r2SCAN+rVV10 gives Pnma SrCaSi(100) on Pna21 BeSiN2(010) a work of separation of 1.59 J m⁻², a shortest nearest-neighbour distance across the interface of 2.37 Å and a dipole potential step across the interface of -2.14 eV. r2SCAN+rVV10 gives Ir(110) deposited on Ag2SO4(111) (remark: this method failed a lab check: work of separation) a work of separation of 1.90 J m⁻². r2SCAN+rVV10 gives HfN(100) deposited on AlNbO4(110) (remark: this method failed a lab check: work of separation) a work of separation of 1.89 J m⁻². r2SCAN+rVV10 gives P-421c Pd4Se(100) on Pmc21 InGaN2(100) [wurtzite (11-20)] (remark: this method failed a lab check: work of separation) a work of separation of 2.66 J m⁻². r2SCAN+rVV10 gives YZn(100) deposited on BaCO3(001), fit 2 (remark: this method failed a lab check: work of separation) a work of separation of 0.530 J m⁻². r2SCAN+rVV10 predicts that BaGeF6(01-12) deposited on BeSiN2(010) has a work of separation of 0.812 J m⁻², a shortest nearest-neighbour distance across the interface of 1.76 Å and a dipole potential step across the interface of -1.36 eV. r2SCAN+rVV10 gives Pm-3m YZn(100) on R3m InSe(0001), fit 2 (remark: this method failed a lab check: work of separation) a work of separation of 2.47 J m⁻². r2SCAN+rVV10 gives ZnSe(110) deposited on cubic SrZrO3(100), fit 3 a work of separation of 0.779 J m⁻², a shortest nearest-neighbour distance across the interface of 2.01 Å and a dipole potential step across the interface of 2.18 eV. r2SCAN+rVV10 gives IrO2(110) deposited on As(0001) a work of separation of 1.33 J m⁻², a shortest nearest-neighbour distance across the interface of 1.78 Å and a junction contact potential of 1.72 eV. r2SCAN+rVV10 gives YPt3(100) deposited on TiN(100) a work of separation of 3.11 J m⁻², a shortest nearest-neighbour distance across the interface of 2.15 Å and a junction contact potential of 2.51 eV. r2SCAN+rVV10 gives Cr3C2(001) deposited on InGaSb2(100) [zincblende (110)], fit 2 (remark: this method failed a lab check: work of separation) a work of separation of 2.11 J m⁻². r2SCAN+rVV10 gives SrCaGe(100) deposited on ZnWO4(010) a work of separation of 1.12 J m⁻², a shortest nearest-neighbour distance across the interface of 2.32 Å and a dipole potential step across the interface of -1.81 eV. r2SCAN+rVV10 predicts that Ba2HfS4(001) deposited on CaO(100) has a work of separation of 0.487 J m⁻², a shortest nearest-neighbour distance across the interface of 2.91 Å and a dipole potential step across the interface of 0.573 eV. r2SCAN+rVV10 predicts that PdAs2(100) deposited on Ir2P(100) has a work of separation of 3.34 J m⁻², a shortest nearest-neighbour distance across the interface of 2.37 Å and a junction contact potential of -0.292 eV. r2SCAN+rVV10 predicts that Pnma MoGe2(001) on P4/mmm SrNb4O6(001) has a work of separation of 1.44 J m⁻², a shortest nearest-neighbour distance across the interface of 3.14 Å and a junction contact potential of 3.37 eV. r2SCAN+rVV10 gives Fm-3m AgBr(110) on P3221 SiO2(01-11) a work of separation of 0.274 J m⁻², a shortest nearest-neighbour distance across the interface of 2.06 Å and a dipole potential step across the interface of 0.345 eV. r2SCAN+rVV10 gives Pnma Co2Si(100) on Fm-3m Cu(110), fit 3 a work of separation of 4.20 J m⁻², a shortest nearest-neighbour distance across the interface of 2.33 Å and a junction contact potential of -0.472 eV. r2SCAN+rVV10 predicts that AcOCl(001) deposited on Sr3Sn2O7(100) has a work of separation of 0.506 J m⁻², a shortest nearest-neighbour distance across the interface of 2.93 Å and a dipole potential step across the interface of 0.614 eV. r2SCAN+rVV10 gives FeAl3Si2(001) deposited on tetragonal GeO2(100), fit 2 (remark: this method failed a lab check: work of separation) a work of separation of 2.93 J m⁻². r2SCAN+rVV10 gives Cu(111) deposited on CdTe(110) (remark: this method failed a lab check: work of separation) a work of separation of 1.15 J m⁻². r2SCAN+rVV10 gives P4/mbm Ta3B2(100) on P4/nmm NdOCl(001) (remark: this method failed a lab check: work of separation) a work of separation of 0.696 J m⁻². r2SCAN+rVV10 predicts that Pt(111) deposited on SrMg2Bi2(0001) (remark: this method failed a lab check: work of separation) has a work of separation of 2.22 J m⁻². r2SCAN+rVV10 gives PtCoO2(0001) deposited on ferroelectric orthorhombic ZrO2(210) (remark: this method failed a lab check: work of separation) a work of separation of 2.75 J m⁻². r2SCAN+rVV10 gives Xe(111) deposited on Na2Se(111) a work of separation of 0.133 J m⁻², a shortest nearest-neighbour distance across the interface of 3.34 Å and a dipole potential step across the interface of -0.178 eV. r2SCAN+rVV10 predicts that Ba2TiO4(001) deposited on CuGaS2(101), fit 2 has a work of separation of 0.882 J m⁻², a shortest nearest-neighbour distance across the interface of 1.83 Å and a dipole potential step across the interface of -2.83 eV. r2SCAN+rVV10 predicts that rhombohedral CuAlO2(01-12) deposited on trigonal La2O3(0001) has a work of separation of 1.13 J m⁻², a shortest nearest-neighbour distance across the interface of 1.80 Å and a dipole potential step across the interface of 0.855 eV. r2SCAN+rVV10 predicts that AlB2-type YSi2(10-11) deposited on CoGe2(201) has a work of separation of 1.99 J m⁻², a shortest nearest-neighbour distance across the interface of 2.17 Å and a junction contact potential of -0.643 eV. r2SCAN+rVV10 gives Pd(111) on top of Li2CO3(001) (remark: this method failed a lab check: a work of adhesion's change between two substrates) a work of separation of 0.520 J m⁻², an effective work of adhesion min(W_sep, 2γ_metal) of 0.518 J m⁻² and an equilibrium wetting angle θeq of 137 degrees. r2SCAN+rVV10 predicts that Zn(0001) on top of YOF(0001) (remark: this method failed a lab check: a work of adhesion's change between two substrates) has a work of separation of 0.390 J m⁻², an effective work of adhesion min(W_sep, 2γ_metal) of 0.389 J m⁻² and an equilibrium wetting angle θeq of 109 degrees. r2SCAN+rVV10 gives Ag(100) deposited on SrS2(112) (remark: this method failed a lab check: work of separation) a work of separation of 0.936 J m⁻². r2SCAN+rVV10 predicts that Ta(100) deposited on TiN(100) has a work of separation of 2.69 J m⁻², a shortest nearest-neighbour distance across the interface of 2.18 Å and a junction contact potential of 1.00 eV. r2SCAN+rVV10 gives Pm-3m CsAu(110) on R-3m GeSb2Te4(0001) a work of separation of 0.347 J m⁻², a shortest nearest-neighbour distance across the interface of 2.96 Å and a dipole potential step across the interface of -1.04 eV.